{"compound": "hafnium oxide (HfO2)", "space_group": "P42/nmc, no. 137", "system": "(101) facet, slab thickness = 11.9 Å", "method": "r2SCAN", "electron affinity [eV]": 2.4, "measured": "HfO2 (phase not stated): electron affinity = 2.7 eV"}